La3AuAl3Sn2 [P-62m] | r²SCAN | quadrupole coupling size (Au) 74.0 MHz | highest NQR line (Au) 37.0 MHz
Ca2IrCu3 [R-3m] | r²SCAN | quadrupole coupling size (Ir) 606 MHz | highest NQR line (Ir) 303 MHz
ScIr4ZnGa2 [P4/mmm] | r²SCAN | quadrupole coupling size (Ir) 65.7 MHz | highest NQR line (Ir) 33.1 MHz
NiCu4Au [C2/m] | r²SCAN | quadrupole coupling size (Au) 130 MHz | highest NQR line (Au) 68.6 MHz
Na3NiOs2O9 [P-3m1] | r2SCAN+U | quadrupole coupling size (Os) 41.2 MHz | highest NQR line (Os) 20.6 MHz
CrFeRuGa [Imm2] | r²SCAN | quadrupole coupling size (Ga) 8.71 MHz | highest NQR line (Ga) 4.73 MHz
TiIr2Pt [P4/mmm] | r²SCAN | quadrupole coupling size (Ir) 109 MHz | highest NQR line (Ir) 58.3 MHz | field gradient Vzz (Pt) -2.46 ×10²¹ V/m² | field gradient's asymmetry (Pt) 0.00
Sc2HfPt3Ge3 [Amm2] | r²SCAN | quadrupole coupling size (Hf) 267 MHz | highest NQR line (Hf) 54.9 MHz
WPtAu [P4/nmm] | r²SCAN | quadrupole coupling size (Au) 90.1 MHz | highest NQR line (Au) 45.1 MHz
BaIrIn [P2_1/c] | r²SCAN | quadrupole coupling size (Ir) 477 MHz | highest NQR line (Ir) 253 MHz
CsAuI2 [C2/m] | r2SCAN+rVV10 | quadrupole coupling size (Au) 502 MHz | highest NQR line (Au) 254 MHz
Mg8Cu2Au [C2/m] | r²SCAN | quadrupole coupling size (Au) 102 MHz | highest NQR line (Au) 56.7 MHz
Sr3Pd2Au2Ge4 [Immm] | r²SCAN | quadrupole coupling size (Au) 474 MHz | highest NQR line (Au) 240 MHz
Cu2AuAlSe4 [I-42m] | r²SCAN | quadrupole coupling size (Au) 48.4 MHz | highest NQR line (Au) 24.2 MHz
LaIrIn2Bi [P4/mmm] | r2SCAN+rVV10 | quadrupole coupling size (Ir) 1201 MHz | highest NQR line (Ir) 601 MHz
CaLa6Mg [C2/m] | r²SCAN | quadrupole coupling size (Mg) 0.734 MHz | highest NQR line (Mg) 0.202 MHz
Pd4Ag3Au [I4/mmm] | r²SCAN | quadrupole coupling size (Au) 65.4 MHz | highest NQR line (Au) 32.7 MHz
Sr5Mg4In4 [I4/m] | r²SCAN | quadrupole coupling size (In) 89.5 MHz | highest NQR line (In) 14.6 MHz
CaIr6Al12 [R-3m] | r²SCAN | quadrupole coupling size (Ir) 167 MHz | highest NQR line (Ir) 96.5 MHz
LaIr3B2 [P6/mmm] | r²SCAN | quadrupole coupling size (Ir) 186 MHz | highest NQR line (Ir) 102 MHz | field gradient Vzz (B) -0.12 ×10²¹ V/m² | quadrupole coupling size (B) 0.119 MHz | highest NQR line (B) 0.059 MHz
LaNi3Ir2 [Cmmm] | r²SCAN | quadrupole coupling size (Ir) 450 MHz | highest NQR line (Ir) 232 MHz
MgNb2Ir3 [P4/mmm] | r²SCAN | quadrupole coupling size (Nb) 1.83 MHz | highest NQR line (Nb) 0.305 MHz
Ba2Pd6AuSb [C2/m] | r²SCAN | quadrupole coupling size (Au) 551 MHz | highest NQR line (Au) 278 MHz
RbAu4In2 [I4/mcm] | r²SCAN | quadrupole coupling size (Au) 265 MHz | highest NQR line (Au) 151 MHz